First-principles data

crystal	case	theory	remark	average polar displacement of Ti along a [Å]	average b-axis polar displacement of titanium atoms [Å]	mean polar displacement Δ_Ti along c [Å]
perovskite-type SrTiO3 co-doped on the O sublattice with 1 N and 1 F per 4 formula units	lowest-energy configuration found, zero stress, space group Pm, pseudocubic axes with a ≤ b ≤ c	r²SCAN+rVV10	not checked against measurements; functionals give different space groups; omits the quantum motion that keeps real SrTiO3 non-polar; includes local shifts around the defects	0.037	0.000	0.050